* amorphous phase of InGaZnO4 (270 K/ps quench), In atom (neighbours O at 2.07, 2.08, 2.09, 2.16 and 2.57 Å; nearest metal Zn at 3.03 Å; 3.21 Å from the defect) at interstitial H (charge +1; as a hydroxyl; nearest metals Ga at 2.3 Å, Ga at 2.5 Å, In at 3.2 Å, Ga at 3.4 Å and In at 3.5 Å): r2SCAN (remark: not checked against measurements; a learned potential made the glass; includes a lasting rearrangement of the glass; without the cell's charged background, about 0.2 eV higher per unit of positive charge; with the core hole its sign may differ) initial-state In 1s core-level shift (CLS) from the mean In binding energy in the defect-free film 0.72 eV, In 1s binding energy shift without final-state effects, relative to the same atom in the absence of the defect 0.38 eV